Zn3(HPO4)(SeO3)2·H2O (P-1), (1-10) facet, outermost layer O, subsurface half a plane of O, half a plane of Se, H, half a plane of O, ZnSe, O and O, from the bulk band edges | r2SCAN | EA 2.9 eV
TlBiTe2 (R-3m), (10-11) surface, ending in half a plane of Bi over Te, from the bulk band edges | HSE06 | ionization potential 4.5 eV
diamond cubic Si (Fd-3m), vacancy of Si next to interstitial Li | HSE06 | binding energy Eb for (V_Si–Li_i)^1+ formed from V_Si^0 + Li_i^1+ (energy released on pairing) 0.50 eV
cadmium diphosphate (P-1), (011) facet, outermost layer half a plane of O, subsurface Cd, from the bulk band edges | HSE06 | EA 3.8 eV